Calculated properties

hybrid DFT (HSE06) predicts that an Ir_C center in diamond (carbon) (charge 0, spin 1/2, about C3v symmetry, nucleus: C with 4 C at 1.51 to 1.55 Å, 3.83 Å from the atom with the most spin, mean of 3 alike) has a principal ¹³C hyperfine value (smallest in size) of 33.0 MHz, a principal ¹³C hyperfine value (middle in size) of 33.0 MHz, a principal ¹³C hyperfine value (largest in size) of 41.4 MHz and a core-polarization part of the isotropic ¹³C hyperfine coupling of -2.12 MHz. hybrid DFT (HSE06) predicts that the P_C–Sc_Si center in 4H-silicon carbide (space group #186) (4H polytype, charge +1, spin 1/2, on the quasi-cubic site of C and the quasi-cubic site of Si, about Cs symmetry, nucleus: C with 3 Si at 1.86 to 1.91 Å and 1 Sc at 2.14 Å, with the most spin) has a principal ¹³C hyperfine value (smallest in size) of 10.3 MHz, a principal ¹³C hyperfine value (middle in size) of 10.6 MHz, a principal ¹³C hyperfine value (largest in size) of 175 MHz and a core-polarization part of the isotropic ¹³C hyperfine coupling of -63.2 MHz.